r²SCAN run on KNdO₃Pd [C2/m] finished: single-axis r.m.s. amplitude of vibration of Nd at 0 K = 3.3 pm, single-axis r.m.s. amplitude of vibration of Nd at 300 K = 7.6 pm
HSE06 + SOC run on Ag₅BiSe₄ [Immm], conduction electrons finished: thermopower at 900 K for a doping level of 1e+18 cm⁻³ = 8 μV/K, thermopower at 900 K for a doping level of 1e+19 cm⁻³ = -107 μV/K, thermopower at 900 K for a doping level of 1e+20 cm⁻³ = -203 μV/K, thermopower at 900 K for a doping level of 1e+21 cm⁻³ = -86 μV/K
r²SCAN run on Ca₂O₈SrV₂ [R-3], temp. 300 K finished: intragranular κ_lat along the a axis (grain size 100 nm) = 1.4 W/(m·K), grain-interior phonon thermal conductivity parallel to b at 100 nm grain size = 1.4 W/(m·K), intragrain lattice thermal conductivity along c for a grain size of 100 nm = 1.9 W/(m·K)
r²SCAN run on Ba₂O₅Sc₂ [Pnma], temp. 300 K finished: intragranular κ_lat along the a axis (grain size 100 nm) = 2.5 W/(m·K), grain-interior phonon thermal conductivity parallel to b at 100 nm grain size = 1.7 W/(m·K), intragrain lattice thermal conductivity along c for a grain size of 100 nm = 2.0 W/(m·K)